Computed values

amorphous form of InGaZnO$_{4}$, In atom (with a share of the trapped electrons; neighbours O at 2.14, 2.18 and 2.24 Å; nearest metal Zn at 2.94 Å; 2.59 Å from the defect) at interstitial H (charge -1; as a hydroxyl; nearest metals Zn at 2.4 Å, In at 2.6 Å, In at 2.6 Å, Zn at 2.8 Å and In at 3.2 Å) by HSE06 ΔSCF on r2SCAN geometries (remark: not checked against measurements; a learned potential made the glass; it may ionize in a larger cell; metals trap two of the electrons, and in HSE06 such forms are almost never as stable as charge +1; includes a lasting rearrangement of the glass; without the cell's charged background, about 0.2 eV higher per unit of positive charge) => In 3d core-level shift (CLS) from the mean In binding energy in the pristine film -1.04 eV